First-principles data

| Compound | Case | Functional | Remark | Band position (harmonic approximation) [cm⁻¹] |
|---|---|---|---|---|
| amorphous SiO2 surface with 4.1 OH groups per nm² | band of the Si-O stretch of OH bonded to Si (mixed with the bend of OH bonded to Si; motion of the slab's own bonds; the higher in wavenumber of 2 such; one mode per cell) at the reacting site before the step O-H* + SiMe3(NMe2) → O-SiMe2(NMe2)* + CH4, cell covering 1.5 square nanometres | r²SCAN+rVV10 | such values missed their lab check in r2SCAN+rVV10; one small patch, and a learned potential made the glass | 1063 |